Task: estimate the r²SCAN on r²SCAN+rVV10 geometries result for W dopant on the Hf site at the 180° (100) domain wall in orthorhombic Pca2_1 HfO2 (same tetragonal distortion in both domains, no polar-layer offset, q = +2, defect at nonpolar parent coordinates (0, 0, 0), 51 Å² of DW per defect) (remark: not checked against measurements; uncorrected for its images' field, which can attract the wall).
Answer: abs(ΔE) between the two domains 0.009 eV

Task: estimate the PBEsol on r²SCAN+rVV10 geometries result for Ba in place of Al at the 180° domain wall on (11-20) in wurtzite AlN (the armchair inversion boundary, charge -1, one defect per 107 Å² of wall) (remark: not checked against measurements; uncorrected for its images' field, which can attract the wall).
Answer: abs(ΔE) between the two domains 0.000 eV